First-principles data

With MACE-MPA-0 (machine-learned potential), we obtain for SiZr2NbO8 (space group P-4m2) a wavenumber of the lowest-lying optical phonon at the Brillouin zone centre (negative if imaginary) of -178.8 1/cm.

Calculations on MoSSe (space group P6̄m2) (+2% (0001) biaxial strain) with DFT-LDA yield a wavenumber of the lowest-lying optical phonon at the Brillouin zone centre (negative if imaginary) of 30.85 1/cm.

With SevenNet-l3i5 (machine-learned potential), we obtain for ordered Mg₀.₅Cd₀.₅Te (space group P4̄m2) (+2.4% uniaxial deformation along [001], cell otherwise fixed) a wavenumber of the lowest-lying optical phonon at the Brillouin zone centre (negative if imaginary) of 39.33 1/cm.

Calculations on AgO₄I (space group I4̄2m) (-1% (001) biaxial strain) with PBE+D3(BJ) yield a wavenumber of the lowest-lying optical phonon at the Brillouin zone centre (negative if imaginary) of 66.98 1/cm.

With r²SCAN, we obtain for a 2D form of tungsten disulphide (+0.5% uniaxial strain along the shortest lattice vector) a wavenumber of the lowest-lying optical phonon at the Brillouin zone centre (negative if imaginary) of 292.6 1/cm.

With GGA-PBE, we obtain for ordered Sn₀.₅Ge₀.₅S (space group R3̄m) a wavenumber of the lowest-lying optical phonon at the Brillouin zone centre (negative if imaginary) of -83.11 1/cm.

With DFT-LDA, we obtain for InGaN2 (space group P3m1) a wavenumber of the lowest-lying optical phonon at the Brillouin zone centre (negative if imaginary) of 106.3 1/cm.

Calculations on ZrHfO4 (space group P-4m2) with GGA-PBE (remark: doubtful) yield a wavenumber of the lowest-lying optical phonon at the Brillouin zone centre (negative if imaginary) of 54.32 1/cm.